First-principles data

Crystal	Symmetry	Method	Result
GdAgTe$_{2}$	P$\bar{4}$2$_{1}$m, No. 113	MACE-MPA-0+D3(BJ) (machine-learned potential)	single-crystal elastic constant C44 26.74 GPa; Γ-point frequency of the computational cell's topmost phonon branch 156.2 cm^-1; Poisson's ratio ν$_{H}$ in the Hill approximation 0.266; isotropic aggregate V$_{P}$ 3.135 km s⁻¹; transverse wave speed c$_{T}$ in a polycrystalline solid 1.771 km s⁻¹; θ$_{D}$ from the mean sound velocity 191.8 K
RbCdYF6	P312	PBEsol	single-crystal elastic constant C33 20.58 GPa; single-crystal elastic constant C44 10.43 GPa; Poisson's ratio ν$_{H}$ in the Hill approximation 0.322; isotropic aggregate V$_{P}$ 3.209 km s⁻¹; transverse wave speed c$_{T}$ in a polycrystalline solid 1.646 km s⁻¹; θ$_{D}$ from the mean sound velocity 202.5 K